{"compound": "Cs3TlMn2Cl9", "space_group": "P-3m1", "method": "r2SCAN+U+rVV10", "mean Bader charge on cesium atoms [e]": 0.88, "mean Bader charge on thallium atoms [e]": 0.99, "mean Bader charge on manganese atoms [e]": 1.48, "mean Bader charge on chlorine atoms [e]": -0.73}
{"compound": "SrCuScSe3", "space_group": "Pnma", "method": "r²SCAN", "mean Bader charge on strontium atoms [e]": 1.52, "mean Bader charge on copper atoms [e]": 0.30, "mean Bader charge on scandium atoms [e]": 1.80, "mean Bader charge on selenium atoms [e]": -1.21}
{"compound": "NaInTaCl6", "space_group": "P-31c", "method": "r2SCAN+rVV10", "mean Bader charge on sodium atoms [e]": 0.88, "mean Bader charge on indium atoms [e]": 0.86, "mean Bader charge on tantalum atoms [e]": 2.30, "mean Bader charge on chlorine atoms [e]": -0.67}
{"compound": "Sr3RhZn", "space_group": "Pmmn", "method": "r²SCAN", "mean Bader charge on strontium atoms [e]": 1.15, "mean Bader charge on rhodium atoms [e]": -2.19, "mean Bader charge on zinc atoms [e]": -1.25}